Computed values

- zinc-blende CdS [F-43m], interstitial Co: DFT-r2SCAN nearest-neighbor Co-S distance (charge state +2) 2.36 angstrom, nearest-neighbor Co-S distance (charge state +1) 2.29 angstrom